Simulation summary

1. diamond-cubic Ge [Fd-3m], interstitial H, at the measured lattice, charge -1, C3v symmetry: RPBE (remark: the cell may be too small) bond length r(H–Ge) at the defect centre (64-site cell, one-point Brillouin-zone sampling) 1.668 Å
2. α-aluminum(III) oxide [R$\bar{3}$c, rhombohedral], H–Ge defect pair (H$_{\mathrm{i}}$–Ge$_{\mathrm{Al}}$), charge -2, C3 symmetry: DFT-r2SCAN length of the defect's H-Ge bond 1.530 Å, net integrated spin magnetization 0 μB